## Langmuir–Hinshelwood step H₂O* + F* → HF* + OH* on the (321) surface of Mo precovered with 10.8 F per nm², A = 1.11 nm²
r²SCAN+rVV10//rev-vdW-DF2 results
remark: the same calculation in rev-vdW-DF2 missed its lab check on clean surfaces' barriers
activation barrier with respect to the separately adsorbed reactants: 0.39 eV
transition-state energy relative to the separately adsorbed products: 0.40 eV

## aluminum arsenide in F4̄3m, primary As recoil, PKA coordinated by 4 Al, 144-atom supercell, 0 K, recoil direction [0.17 -1 0.01], 48° from the direction to a bonded neighbor, impact parameter 1.6 Å with the Al atom 4.4 Å ahead
r²SCAN molecular dynamics results
remark: not checked against measurements
E_stored (relaxed defects, E_PKA = 17.2 eV): 7.84 eV

## m-hafnium oxide, hydrogen interstitial adjacent to tin on the hafnium site, spin magnetic moments of 1 and 0 μB in charge states -2 and -3, respectively
DFT (r2SCAN) results
remark: one charge is never the lowest (negative U); the pair isn't bound at some charges; such energies were too low in their lab check
vertical electron photoionization energy of the defect in charge state -3: 2.08 eV

## gas-phase dissociation MoCpCl2 → MoCl2 + Cp
CCSD(T)//ωB97X-D3(BJ) results
remark: not checked against measurements
bond cleavage energy at 0 K: 3.95 eV